DFT results

InB3N4 (P-6m2) | PET-OMat-S (machine-learned potential) (remark: without LO-TO splitting) | highest zone-center phonon frequency 1228 cm-1